According to LAK on r²SCAN geometries, an O atom (bonded to 2 In and 1 Ga at 1.87 to 2.11 Å) in a-InGaZnO<sub>4</sub> at a low density of 5.53 g/cm³ (quenched, defect-free, sample ID 4) (remark: such values missed their lab check; a learned potential made the glass) has a quadrupole coupling C_Q of ¹⁷O of 2.27 MHz. According to r²SCAN, an O atom (bonded to 2 Ga and 2 Zn at 1.83 to 2.21 Å) in amorphous In-Ga-Zn oxide (In:Ga:Zn = 1:3:6) (defect-free, quenched sample 2) (remark: such values missed their lab check; a learned potential made the glass) has a quadrupole coupling C_Q of ¹⁷O of -3.05 MHz and a field-gradient asymmetry η of 0.71. At the r²SCAN level, an O atom (bonded to 2 In and 2 Zn; 3.97 Å from the defect) at an O vacancy (charge +2; the missing O was bonded to 2 In and 1 Ga; nearest metals In at 2.0 Å, In at 2.2 Å, Ga at 2.3 Å, In at 3.6 Å and Zn at 3.8 Å) in amorphous In-Ga-Zn-O (In:Ga:Zn = 10:1:1) (remark: such values missed their lab check; a learned potential made the glass; includes a lasting rearrangement of the glass) shows a quadrupole coupling C_Q of ¹⁷O of 2.33 MHz and a field-gradient asymmetry η of 0.42. At the LAK on r²SCAN geometries level, an O atom (bonded to 2 In, 1 Ga and 1 Zn at 1.87 to 2.43 Å) in amorphous In-Ga-Zn-O (In:Ga:Zn = 2:1:1) (quenched, defect-free, sample ID 3) (remark: such values missed their lab check; a learned potential made the glass) shows a quadrupole coupling C_Q of ¹⁷O of -2.48 MHz. According to r²SCAN, an O atom (of a hydroxyl; neighbours Ga at 1.85 Å (which has 4 O), In at 2.10 Å (5 O); H at 0.997 Å; 1.0 Å from the defect) at interstitial H (charge -1; as a hydroxyl; nearest metals Ga at 2.5 Å, In at 2.7 Å, In at 3.0 Å, In at 3.0 Å and In at 3.3 Å) in amorphous In-Ga-Zn-O (In:Ga:Zn = 3:1:1) (remark: such values missed their lab check; a learned potential made the glass; it may ionize in a larger cell; metals trap two of the electrons, and in HSE06 such forms are almost never as stable as charge +1; includes a lasting rearrangement of the glass) has a quadrupole coupling C_Q of ¹⁷O of 7.44 MHz and a field-gradient asymmetry η of 0.49. At the HSE06 on r²SCAN geometries level, an O atom (bonded to 2 In and 2 Zn; 2.55 Å from the defect) at interstitial H (charge -1; as H on metal; nearest metals In at 1.8 Å, Ga at 1.8 Å, Zn at 2.8 Å, Ga at 3.0 Å and In at 3.1 Å) in amorphous In-Ga-Zn-O (In:Ga:Zn = 2:3:1) (remark: such values missed their lab check; a learned potential made the glass; usually not the lowest form at this charge) shows a quadrupole coupling C_Q of ¹⁷O of 1.22 MHz. At the LAK on r²SCAN geometries level, an O atom (bonded to 2 In and 1 Zn; 2.62 Å from the defect) at interstitial H (charge -1; as H on metal; nearest metals In at 1.9 Å, In at 1.9 Å, Zn at 2.7 Å, In at 3.2 Å and In at 3.3 Å) in amorphous In-Ga-Zn-O (In:Ga:Zn = 3:2:1) (remark: such values missed their lab check; a learned potential made the glass; usually not the lowest form at this charge) shows a quadrupole coupling C_Q of ¹⁷O of 2.97 MHz. According to LAK on r²SCAN geometries, an O atom (bonded to 4 Zn at 1.93 to 2.02 Å) in amorphous Ga-Zn oxide (Ga:Zn = 1:2) (defect-free, quenched sample 1) (remark: such values missed their lab check; a learned potential made the glass) has a quadrupole coupling C_Q of ¹⁷O of -1.72 MHz. At the LAK on r²SCAN geometries level, an O atom (bonded to 2 In and 2 Zn at 2.12 to 2.17 Å) in amorphous In-Ga-Zn-O (In:Ga:Zn = 1:1:2) (quenched, defect-free, sample ID 2) (remark: such values missed their lab check; a learned potential made the glass) shows a quadrupole coupling C_Q of ¹⁷O of 3.50 MHz. According to r²SCAN with semicore states, an O atom (bonded to 2 Ga and 1 Zn at 1.82 to 2.02 Å) in amorphous In-Ga-Zn-O (In:Ga:Zn = 1:2:1) (quenched, defect-free, sample ID 3) (remark: such values missed their lab check; a learned potential made the glass) has a quadrupole coupling C_Q of ¹⁷O of 4.86 MHz. According to LAK on r²SCAN geometries, an O atom (bonded to 1 In and 2 Zn; 2.84 Å from the defect) at an O vacancy holding one H (charge -1; as H on metal; the missing O was bonded to 1 In and 3 Zn; nearest metals Zn at 1.6 Å, Zn at 1.8 Å, In at 2.0 Å, Zn at 2.2 Å and Zn at 3.1 Å) in amorphous In-Ga-Zn-O (In:Ga:Zn = 5:1:6) (remark: such values missed their lab check; a learned potential made the glass; it may ionize in a larger cell; metals trap two of the electrons, and in HSE06 such forms are almost never as stable as charge +1) has a quadrupole coupling C_Q of ¹⁷O of -3.12 MHz. According to r²SCAN, an O atom (bonded to 1 In and 3 Zn; 2.84 Å from the defect) at an O vacancy holding one H (charge -1; as H on metal; the missing O was bonded to 2 In and 1 Zn; nearest metals Zn at 1.8 Å, In at 2.1 Å, In at 2.3 Å, In at 3.3 Å and In at 3.4 Å) in amorphous In-Ga-Zn oxide (In:Ga:Zn = 2:1:3) (remark: such values missed their lab check; a learned potential made the glass; metals trap two of the electrons, and in HSE06 such forms are almost never as stable as charge +1; includes a lasting rearrangement of the glass) has a quadrupole coupling C_Q of ¹⁷O of -2.03 MHz and a field-gradient asymmetry η of 0.70. At the r²SCAN with semicore states level, an O atom (bonded to 4 In at 2.12 to 2.37 Å) in amorphous In-Ga-Zn-O (In:Ga:Zn = 4:2:3) (quenched, defect-free, sample ID 1) (remark: such values missed their lab check; a learned potential made the glass) shows a quadrupole coupling C_Q of ¹⁷O of -1.89 MHz. According to LAK on r²SCAN geometries, an O atom (bonded to 2 In and 1 Zn; 3.21 Å from the defect) at an O vacancy holding one H (charge +1; as H on metal; the missing O was bonded to 3 In; nearest metals In at 2.0 Å, In at 2.0 Å, In at 2.2 Å, Ga at 3.5 Å and Zn at 3.7 Å) in amorphous In-Ga-Zn-O (In:Ga:Zn = 3:1:2) (remark: such values missed their lab check; a learned potential made the glass) has a quadrupole coupling C_Q of ¹⁷O of 2.87 MHz. At the r²SCAN level, an O atom (bonded to 1 Ga and 3 Zn; 3.56 Å from the defect) at an O vacancy (charge +2; the missing O was bonded to 2 In and 2 Zn; nearest metals In at 2.0 Å, In at 2.2 Å, Zn at 2.7 Å, Zn at 3.2 Å and Zn at 3.7 Å) in amorphous In-Ga-Zn-O (In:Ga:Zn = 1:3:2) (remark: such values missed their lab check; a learned potential made the glass) shows a quadrupole coupling C_Q of ¹⁷O of 2.32 MHz and a field-gradient asymmetry η of 0.79. According to LAK on r²SCAN geometries, an O atom (bonded to 3 In; 3.62 Å from the defect) at interstitial H (charge +1; as a hydroxyl; nearest metals In at 2.8 Å, Ga at 2.9 Å, In at 2.9 Å, In at 3.1 Å and In at 3.1 Å) in amorphous ternary oxide containing indium and gallium in a mole ratio of 3 to 1 (remark: such values missed their lab check; a learned potential made the glass; includes a lasting rearrangement of the glass) has a quadrupole coupling C_Q of ¹⁷O of 4.45 MHz. According to r²SCAN, an O atom (bonded to 2 In and 3 Zn; 3.15 Å from the defect) at interstitial H (charge -1; as H on metal; nearest metals Zn at 1.7 Å, In at 1.9 Å, In at 2.9 Å, Zn at 3.1 Å and In at 3.5 Å) in amorphous In-Ga-Zn-O (In:Ga:Zn = 5:1:3) (remark: such values missed their lab check; a learned potential made the glass; usually not the lowest form at this charge; includes a lasting rearrangement of the glass) has a quadrupole coupling C_Q of ¹⁷O of 1.85 MHz and a field-gradient asymmetry η of 0.24. At the r²SCAN level, an O atom (bonded to 1 In and 3 Ga; 3.21 Å from the defect) at an O vacancy holding one H (charge +1; as H on metal; the missing O was bonded to 1 In and 2 Ga; nearest metals Ga at 1.8 Å, Ga at 2.2 Å, In at 2.5 Å, Ga at 2.8 Å and In at 3.6 Å) in amorphous ternary oxide containing indium and gallium in a mole ratio of 1 to 1 (remark: such values missed their lab check; a learned potential made the glass) shows a quadrupole coupling C_Q of ¹⁷O of -2.93 MHz and a field-gradient asymmetry η of 0.41.